Computed values

Q: What does DFT (r2SCAN) give for HfPt4Al (P4/mmm, No. 123)?
A: The net moment is 0.0 μB/atom.

Task: estimate the r²SCAN+rVV10 result for Pd3SnO5 (Cmmm, No. 65).
Answer: net moment 0.0 μB/atom

Q: What does r²SCAN+U+rVV10 give for spinel FeV2O4?
A: The net moment is 0.0 μB/atom.
Measurements on FeV2O4 (Fd-3m) find a saturation moment per atom of 0.279 μB (spinel).

Task: estimate the DFT (r2SCAN) result for Cr6Ru (I4/mmm, No. 139).
Answer: net moment 0.0 μB/atom

Q: What does DFT (r2SCAN) give for Rb6Ba14P6SI14 (P-3, No. 147)?
A: The net moment is 0.0 μB/atom.

Task: estimate the r²SCAN+U result for Na4Cu2Co2O5 (P42/mnm, No. 136).
Answer: net moment 0.0 μB/atom

Q: What does DFT (r2SCAN) give for GaGe2 (P-3m1, No. 164)?
A: The net moment is 0.0 μB/atom.

Q: What does r²SCAN+rVV10 give for BaIn2Sn2Sb2 (R-3m, No. 166)?
A: The net moment is 0.0 μB/atom.